Formula, Space group, Case, Method, Remark, Result
ZrZnSn, "P6_3/mmc, #194", -, MACE-MPA-0 (machine-learned potential), doubtful: it relaxed to a cell whose proportions differ from the given one's by over 8%; without LO-TO splitting, highest phonon wavenumber at q = 0 (without LO–TO splitting) 225 cm-1
Sr2ScPO6, "Fm-3m, #225", -, r²SCAN, doubtful, hole effective mass (harmonic mean over directions) 1.212 m_e
AlNbPt2, "P4/mmm, #123", -, LAK, -, electronic DOS in a window of about ±0.2 eV centered on the Fermi energy 0.616 states/eV per atom; Fermi-surface average of v_F 4.342 10⁵ m/s
ordered Cs2MgPbAs1.5P0.5, "Fmm2, #42", on the lattice of Cs4Mg2Cd2As3P, OFR2, -, electronic DOS in a window of about ±0.4 eV centered on the Fermi energy 0.207 states/eV per atom
BaAg2Sn2, "I4/mmm, #139", +1.5% biaxial strain in the (100) plane, HSE, without LO-TO splitting, highest phonon wavenumber at q = 0 (without LO–TO splitting) 149 cm-1
Ru2Pd4NiPtGe4, "I-42m, #121", -, r²SCAN, -, D_calc 10.71 g/cm^3; average nearest-neighbor distance ⟨d_NN⟩ 2.408 Å; unit-cell parameter a 5.383 Å; cell parameter along the c axis 12.54 Å; mean Ni–neighbor distance (8 nearest neighbors) 2.534 Å; mean Pt–neighbor distance (8 nearest neighbors) 2.595 Å
Co4ZrTaSi4, "Cmmm, #65", -1.6% biaxial strain in the (001) plane, PBEsol+DMFT, -, largest persistent d-electron local moment in the paramagnet 0.099 μ_B; maximum equal-time d-shell moment 1.334 μ_B; m*/m_band 1.214
Mg3VO4, "P2/c, #13", "-3.6% biaxial strain in the (100) plane, other dimensions held", GGA-PBEsol, doubtful: two programs disagree under PBEsol, E_strain 32.64 meV per atom
Sr3Mg2CoO6, C2, -, HSE, -, net magnetization 0.25 μB/atom
In3GaAlSb5, Imm2, -, GGA-PBEsol, without LO-TO splitting, highest phonon wavenumber at q = 0 (without LO–TO splitting) 307 cm-1
CuAu-ordered CuAlSe2, -, -, rVV10, without LO-TO splitting, highest phonon wavenumber at q = 0 (without LO–TO splitting) 353 cm-1
NaBrF2, P63/mmc, -, r²SCAN+D3(BJ), -, theoretical E_gap 1.91 eV
FeCoSi4, "I422, #97", -, r²SCAN-L, -, electronic DOS in a window of about ±0.4 eV centered on the Fermi energy 0.550 states/eV per atom
Pt2NiRu5, "I4/mmm, #139", -, PET-OMat-S (machine-learned potential), -, enthalpy of formation 0.12 eV/atom
Sr2CaAl3, "P4/mmm, #123", -, GGA-PBEsol, -, ρ × λ parallel to the c axis 17.41 10⁻¹⁶ Ω m²
Fr2LiScBr2Cl4, I4/mmm, -, HSE, -, theoretical minimum direct energy gap 4.876 eV
BaPd3Au2, "P6/mmm, #191", -, WC, -, theoretical E_gap 0.00 eV
ordered BaCdZn0.5Hg0.5Cu2, "C222, #21", -, r²SCAN, -, enthalpy of formation -0.10 eV/atom
NbNi2, "Immm, #71", +2.4% biaxial strain in the (001) plane, r²SCAN, -, theoretical E_gap 0.00 eV
W2Si, "P-3m1, #164", -, BEEF-vdW, -, volume 15.1 A^3/atom
Mg6TeS5, "Cm, #8", -, GGA-PBEsol, -, G_VRH 16.77 GPa; Young's modulus (Voigt–Reuss–Hill average) 45.50 GPa; frequency of the highest optical mode at Γ in the computed cell 349.9 cm-1; alloy formation enthalpy from the F-43m parent compounds MgTe and MgS 20.89 meV per atom; Poisson's ratio from the Hill-averaged bulk and shear moduli 0.357; longitudinal wave velocity of the polycrystalline aggregate 5.494 km s⁻¹
Rb2HgBi, "Cmcm, #63", -, GGA-PBEsol, -, volume 40.5 A^3/atom
YNbO4, "C2/m, #12", -, optPBE-vdW, -, enthalpy of formation -3.36 eV/atom
ordered In0.6Al0.4P0.8Sb0.2, "R3m, #160", -, EV93, doubtful, "direction-averaged optical dielectric constant 9.288; n_avg (long-wavelength limit, mean over directions) 3.048"